Computed values

According to r2SCAN+rVV10, a tetragonal ZrO2(100)/SiO2(100) [P41212] stack, coincidence cell 2 has a shortest interatomic distance across the interface of 1.62 Å. At the r2SCAN+rVV10 level, a hexagonal Ti(0001)/orthorhombic Ca2Sn(100) stack shows a shortest interatomic distance across the interface of 2.67 Å and an interface dipole Δ of 2.53 eV. At the r2SCAN+rVV10 level, an orthorhombic Ca2Ga2O5(010)/trigonal SiO2(10-10) stack shows a shortest interatomic distance across the interface of 1.61 Å. According to r2SCAN+rVV10, a fcc Au(111)/rhombohedral LiNbO3(11-20) stack has a shortest interatomic distance across the interface of 2.40 Å and an interface dipole Δ of -0.0837 eV. At the r2SCAN+rVV10 level, a tetragonal V8N(110)/orthorhombic PdSe2(001) stack shows a shortest interatomic distance across the interface of 2.40 Å and an interface dipole Δ of -0.703 eV. At the r2SCAN+rVV10 level, a hexagonal Mg(0001)/cubic LaPt2(111) stack shows a shortest interatomic distance across the interface of 2.71 Å and a Φ(Mg) − Φ(LaPt2) of -0.0211 eV. According to r2SCAN+rVV10, a cubic SrO(100)/SiO2(100) [P41212] stack, coincidence cell 2 has a shortest interatomic distance across the interface of 1.61 Å. According to r2SCAN+rVV10, a fcc Au(111)/wurtzite-stannite Cu2MgSiSe4(010) stack has a shortest interatomic distance across the interface of 2.59 Å and an interface dipole Δ of 0.578 eV.